Relaxed structures from a DFT study of gaseous Mo(vtms)(CO)5; name: pentacarbonyl(vinyltrimethylsilane)molybdenum

They can include metastable forms and fragments. An ion may have rearranged or come apart. Learned potentials proposed many of the starting structures.

The neutral form of Mo(vtms)(CO)5 (10 C, 12 H, 1 Mo, 5 O and 1 Si atoms, singlet), relaxed in ωB97X-D3(BJ):
29
pbc="F F F"
Mo 0.109 1.565 -1.327
C 0.63 1.433 1.022
C -0.427 0.559 0.819
Si -0.214 -1.3 1.005
C -1.015 -2.31 -0.35
C 1.605 -1.717 1.156
C -1.062 -1.731 2.621
H 0.472 2.443 1.415
H 1.65 1.049 1.121
H -1.428 0.954 1.036
H -0.565 -2.147 -1.34
H -0.906 -3.379 -0.106
H -2.093 -2.096 -0.425
H 2.038 -1.256 2.058
H 1.715 -2.809 1.259
H 2.205 -1.408 0.29
H -0.625 -1.168 3.461
H -2.139 -1.498 2.581
H -0.96 -2.806 2.842
C 0.092 2.15 -3.242
O 0.083 2.489 -4.337
C -0.991 3.223 -0.813
O -1.599 4.152 -0.548
C 1.839 2.653 -1.146
O 2.798 3.269 -1.077
C 1.221 -0.062 -1.892
O 1.846 -0.93 -2.296
C -1.645 0.586 -1.753
O -2.636 0.093 -2.032

The cation of Mo(vtms)(CO)5 (10 C, 12 H, 1 Mo, 5 O and 1 Si atoms, charge +1, doublet), relaxed in ωB97X-D3(BJ):
29
pbc="F F F"
Mo 0.114 1.498 -1.361
C 0.537 1.485 1
C -0.472 0.565 0.768
Si -0.206 -1.304 1.055
C -0.998 -2.359 -0.264
C 1.631 -1.617 1.193
C -1.041 -1.621 2.689
H 0.329 2.504 1.346
H 1.565 1.143 1.156
H -1.499 0.926 0.917
H -0.582 -2.232 -1.274
H -0.846 -3.415 0.012
H -2.085 -2.194 -0.314
H 2.046 -1.125 2.087
H 1.794 -2.699 1.318
H 2.227 -1.302 0.324
H -0.614 -0.998 3.49
H -2.123 -1.42 2.636
H -0.913 -2.677 2.979
C 0.079 2.055 -3.391
O 0.052 2.358 -4.478
C -0.924 3.314 -0.976
O -1.459 4.288 -0.789
C 1.885 2.547 -1.11
O 2.847 3.129 -0.977
C 1.195 -0.225 -1.972
O 1.773 -1.102 -2.384
C -1.664 0.495 -1.727
O -2.647 -0.02 -1.952

The anion of Mo(vtms)(CO)5 (10 C, 12 H, 1 Mo, 5 O and 1 Si atoms, charge -1, doublet), relaxed in ωB97X-D3(BJ):
29
pbc="F F F"
Mo 0.465 1.593 -2.09
C -0.532 1.524 1.433
C -1.153 0.362 1.683
Si -0.335 -1.3 1.475
C -1.136 -2.212 0.049
C 1.497 -1.084 1.178
C -0.6 -2.309 3.045
H -1.043 2.492 1.49
H 0.52 1.565 1.131
H -2.219 0.401 1.951
H -1.013 -1.642 -0.884
H -0.681 -3.206 -0.094
H -2.215 -2.347 0.225
H 1.988 -0.592 2.034
H 1.981 -2.061 1.018
H 1.673 -0.469 0.28
H -0.135 -1.817 3.915
H -1.675 -2.43 3.259
H -0.16 -3.316 2.947
C 0.534 2.129 -3.951
O 0.576 2.45 -5.069
C -0.086 3.431 -1.422
O -0.406 4.478 -1.043
C 2.405 2.039 -1.692
O 3.513 2.294 -1.464
C 1.008 -0.32 -2.489
O 1.319 -1.412 -2.722
C -1.488 1.038 -2.103
O -2.601 0.718 -2.09
